Simulation summary

| Crystal | Symmetry | Method | Remark | Formation energy per atom [eV/atom] | lab value |
|---|---|---|---|---|---|
| BaAlSiH | P3m1 | GGA-PBEsol | - | -0.47 | - |
| TiWMoAl | F$\bar{4}$3m | r²SCAN | doubtful: it includes the strain energy of another functional's geometry | -0.16 | - |
| Pt2Si | Fm-3m | r²SCAN | - | -0.76 | Pt2Si (I4/mmm): formation enthalpy -213 kJ/mol (298 K) |
| ScYTa$_2$O$_8$ | C2 | SevenNet-l3i5+D3(BJ) (machine-learned potential) | - | -3.24 | - |